Computed values

Within r²SCAN, the (010) InAu3Y3Mg2 surface [Amm2] (thickness t = 19.5 Å) is found to have an average DOS within approximately ±0.2 eV of the Fermi level of 0.758 states/eV per atom.